Simulation summary

Within RPBE, MgSnN2 (P3m1) is found to have a bulk modulus K of 100 GPa.
GdCuSb (P63/mmc, No. 194) was studied in PET-OMat-S (machine-learned potential), where its bulk modulus K equals 70 GPa.
Within DFT (PBE), MoW (Pm-3m, No. 221) (at the lattice parameters of NbW) is found to have a bulk modulus K of 216 GPa.
Within PET-OMat-S+D3(BJ) (machine-learned potential), YSc2N3 (C2/m, No. 12) is found to have a bulk modulus K of 186 GPa.